Computed values

compound & symmetry & system & functional & volume [Å3/atom] \\
\hline
TiNiCu$_2$ & No. 11 & under biaxial strain of -0.5% in the (001) plane & DFT (PBEsol) & 12.1 \\
YAuOS & No. 67 & - & DFT (r2SCAN) & 17.6 \\